InGaSbP3 (P3m1, #156) / PET-OMAD-S (machine-learned potential) / elastic constant C44 27.12 GPa / Poisson's ratio (Hill average) 0.375 / longitudinal speed of sound in a polycrystal 3.979 km/s / transverse speed of sound in a polycrystal 1.782 km/s / elastic Debye temperature 206.3 K
ordered Ga0.5In0.5As (I-42d, #122) / SevenNet-0 (machine-learned potential) / elastic constant C44 24.87 GPa / Poisson's ratio (Hill average) 0.311 / Vickers hardness (empirical estimate) 3.134 GPa / longitudinal speed of sound in a polycrystal 3.805 km/s / transverse speed of sound in a polycrystal 1.994 km/s / elastic Debye temperature 222.5 K
Hf2TiC3 (P-3m1) / PET-MAD-S 1.6 (machine-learned potential) / elastic constant C44 185.6 GPa / Poisson's ratio (Hill average) 0.184 / longitudinal speed of sound in a polycrystal 6.643 km/s / transverse speed of sound in a polycrystal 4.133 km/s / elastic Debye temperature 596.5 K
HfZrTi2N4 (I-4m2) / PET-MAD-S 1.6 (machine-learned potential) / elastic constant C44 105.1 GPa / Poisson's ratio (Hill average) 0.250 / longitudinal speed of sound in a polycrystal 7.225 km/s / transverse speed of sound in a polycrystal 4.171 km/s / elastic Debye temperature 623.4 K
ZrCoP (F-43m, #216) / DFT-LDA / elastic constant C44 84.06 GPa / Poisson's ratio (Hill average) 0.291 / longitudinal speed of sound in a polycrystal 6.781 km/s / transverse speed of sound in a polycrystal 3.682 km/s / elastic Debye temperature 500.2 K
AuPd2In (P-3m1, #164) / PET-OMAD-S (machine-learned potential) / elastic constant C44 51.87 GPa / Poisson's ratio (Hill average) 0.385 / longitudinal speed of sound in a polycrystal 3.811 km/s / transverse speed of sound in a polycrystal 1.648 km/s / elastic Debye temperature 216.9 K
NaInSe2 (R-3m, #166) / PET-OMAD-S (machine-learned potential) / elastic constant C44 22.67 GPa / Poisson's ratio (Hill average) 0.262 / longitudinal speed of sound in a polycrystal 3.720 km/s / transverse speed of sound in a polycrystal 2.112 km/s / elastic Debye temperature 243.0 K
TiCuAl2 (R3m, #160) / EAM (force field) / elastic constant C44 27.31 GPa / Poisson's ratio (Hill average) 0.334 / longitudinal speed of sound in a polycrystal 5.370 km/s / transverse speed of sound in a polycrystal 2.684 km/s / elastic Debye temperature 356.3 K
TaVMoC2 (R3m) / PET-OMat-S (machine-learned potential) / elastic constant C44 114.6 GPa / Poisson's ratio (Hill average) 0.286 / longitudinal speed of sound in a polycrystal 6.494 km/s / transverse speed of sound in a polycrystal 3.557 km/s / elastic Debye temperature 522.3 K
scheelite-type HfSiO4 (I41/a, #88) / PET-OMAD-S (machine-learned potential) / elastic constant C44 96.90 GPa / Poisson's ratio (Hill average) 0.300 / longitudinal speed of sound in a polycrystal 7.151 km/s / transverse speed of sound in a polycrystal 3.824 km/s / elastic Debye temperature 598.0 K
Au2CuAl (I-4m2, #119) / EAM (force field) (remark: doubtful: it relaxed to a cell whose proportions differ from the given one's by over 8%) / elastic constant C44 51.78 GPa / Poisson's ratio (Hill average) 0.372
HfSiC2 (P3m1, #156) / MACE-MPA-0 (machine-learned potential) (remark: doubtful: it relaxed to a cell whose proportions differ from the given one's by over 8%) / elastic constant C44 50.68 GPa / Poisson's ratio (Hill average) 0.356 / longitudinal speed of sound in a polycrystal 5.593 km/s / transverse speed of sound in a polycrystal 2.642 km/s / elastic Debye temperature 376.2 K